Calculated properties

| Crystal | Space group | Case | Method | Binding energy (positive if they attract) (Fermi level at mid-gap) [eV] | Binding energy (positive if they attract) (Fermi level at the conduction band's bottom) [eV] | Binding energy (positive if they attract) (between neutral defects) [eV] |
|---|---|---|---|---|---|---|
| monoclinic hafnium(IV) oxide | #14 | complex formed by a Mg atom occupying a Hf lattice site and a Zr atom occupying a Hf lattice site | hybrid DFT (HSE06) | 0.06 | -0.04 | 0.03 |